Simulation summary

According to r²SCAN+rVV10, an isolated W adatom on Mo(110) under 3% biaxial tensile strain has a d_min(adatom–Mo) at the saddle point of the lowest-energy hopping path of 2.35 Å, a perpendicular height at the transition state for the most favourable hop, referenced to the clean surface's highest atom of 1.79 Å, a Bader partial charge at the lowest-barrier hop's transition state of -0.20 e and an absolute value of the Hirshfeld-projected spin moment on the adatom, easiest-hop TS of 0.00 Bohr magnetons.